At the r2SCAN+rVV10 level, Al$_3$BiTe$_6$ (space group #5) shows a density of 5.11 g/cm³, an energy above competing phases of 85 meV/atom and a cohesive energy of 3.26 eV/atom. According to diffusion Monte Carlo on cohesion (with LDA's fixed nodes, against r2SCAN), BeB12N2 (space group R-3m) has a correction by diffusion Monte Carlo to the cohesive energy of -0.15 eV per atom. According to r2SCAN, Os$_3$MnLi (space group #13) has a largest atomic moment of 3.70 μB, a magnetisation of 0.00 T, a size of the spin polarisation at Fermi level of 0.00 % and a lead of parallel spins over the best other order of -272 meV per magnetic atom. At the r2SCAN level, SnTi$_3$Ho (space group #51) (remark: 4f moments left out; the magnetic order is undecided) shows a net moment of 0.07 μB per atom.